Simulation summary

Crystal; Symmetry; Case; Method; Result; experiment
LiAsP2O7; P21, No. 4; -; GGA-PBEsol; formation energy -2.04 eV per atom; -
monoclinic europium orthosilicate; -; -; r2SCAN, quasi-harmonic to first order; "mean linear thermal expansion at 300 K by r2SCAN 10.3 10⁻⁶/K; mean linear thermal expansion from 300 to 1000 K by r2SCAN 11.3 10⁻⁶/K; mean Grüneisen parameter at 300 K by r2SCAN 1.26; thermal pressure coefficient at 300 K by r2SCAN 2.87 MPa/K"; -
KSc2F7; Cmmm, No. 65; -; HSE; computed band gap 8.34 eV; -
Na3Ba2N; P-3m1, No. 164; -; r²SCAN; "phonon-limited resistivity at 300 K along the best direction 13.66 μΩ cm; ratio of the highest to the lowest resistivity by direction 10.66; phonon-limited resistivity at 77 K by Ziman's formula in r2SCAN 3.69 μΩ cm; rise of the phonon-limited resistivity with temperature at 300 K in r2SCAN 0.35 % per K; Drude lifetime of the electrons at 300 K in r2SCAN 21.3 fs; plasma energy in r2SCAN 3.43 eV"; -
RbSbS2; P-1, No. 2; -; HSE; computed least direct gap 2.73 eV; -
L12 LuAl3; Pm-3m; -; r²SCAN; "plasma energy in r2SCAN 6.21 eV; resistivity at 300 K of a square wire 8 nm wide in r2SCAN 26.4 μΩ cm; phonon-limited resistivity at 77 K by Ziman's formula in r2SCAN 0.75 μΩ cm; rise of the phonon-limited resistivity with temperature at 300 K in r2SCAN 0.39 % per K; Drude lifetime of the electrons at 300 K in r2SCAN 18.2 fs; ratio of the highest to the lowest resistivity by direction in r2SCAN 1"; -
tin(II) selenide (SnSe); P21/m, No. 11; -; HSE; computed band gap 0.49 eV; SnSe (Pnma): band gap 0.9 eV (indirect)
Tl4Al3Si3O12Cl; P-43n, No. 218; -; r²SCAN; volume 17.9 Å³ per atom; -
CaZn2P2; P-3m1, No. 164; -; r²SCAN; "density 4.07 g/cm³; energy above competing phases -105 meV/atom; cohesive energy 3.21 eV/atom"; -
La4Zn3As8; P-42m, No. 111; wavelength: 633, thickness: 10; r2SCAN+rVV10; "least plasma energy over polarisations 1.12 eV; reflectance at 633 nm 32 %; plasmonic quality −ε1/ε2 at 633 nm 0.00; lightness L* 66; redness a* -2; yellowness b* -5"; -
Ba2CrSe2Br2; I4/mmm, No. 139; -; HSE; computed least direct gap 2.24 eV; -
CuVMoO6; Cm; -; r2SCAN+rVV10; formation energy -2.02 eV per atom; -
K2CaGe2Te2O12; R-3, No. 148; -; HSE06+D3; computed band gap 5.29 eV; -
SrCuH3; Pm-3m, No. 221; -; r²SCAN; "density 4.89 g/cm³; energy above competing phases 47 meV/atom; cohesive energy 2.91 eV/atom; states at Fermi level 0.05 per eV per atom"; -
BaHf(BO3)2; R-3c, No. 167; -; r²SCAN; formation energy -3.21 eV per atom; -
Tl2BaW2O8; R-3m; -; r²SCAN; electron effective mass 2.05 electron masses; -
columbite titania; -; -; r²SCAN; "electronic permittivity 6.69; lowest optical vibration 147 cm⁻¹; highest vibration at Γ, with the longitudinal shift 850 cm⁻¹; largest principal refractive index 2.69; largest principal Born charge of Ti 6.85 e"; TiO2 (rutile, P42/mnm): electronic permittivity 7.37 (weighted mean over directions)
half-Heusler MgPtSn; -; -; r²SCAN; volume 20.8 Å³ per atom; -
NaLi3Zr2N4; P3m1, No. 156; -; HSE; computed band gap 1.82 eV; -
Y4Sn3Si; Amm2; -; linear response in PBEsol; electron-phonon coupling λ 0.28; -
potassium lutetium tetrafluoride (KLuF4); Cmcm, No. 63; -; r2SCAN+rVV10; "density 4.33 g/cm³; energy above competing phases 92 meV/atom; cohesive energy 5.43 eV/atom"; KLuF4 (phase not stated): density 5.2 g/cm³
MgAl2As2Se4; P-3m1; temperature: 300; r2SCAN+rVV10; "lattice thermal conductivity in r2SCAN with dispersion forces at 300 K in the best direction 19.3 W/(m K); mean lattice thermal conductivity with one isotope of each element at 300 K by the Boltzmann equation in r2SCAN 13.72 W/(m K); share of the heat-carrying phonons' scattering that is by four-phonon collisions at 300 K by the Boltzmann equation in r2SCAN 9 %; free path beyond which half of the heat is carried at 300 K by the Boltzmann equation in r2SCAN 54.8 nm"; -
K3Li3Be5F16; P-1, No. 2; -; r2SCAN+rVV10; magnetic moment 0.00 μB per atom; -
potassium chromite (KCrO2); R-3m, No. 166; -; r2SCAN+U+rVV10; "largest atomic moment 2.46 μB; magnetisation 0.00 T; lead of parallel spins over the best other order -5 meV per magnetic atom"; -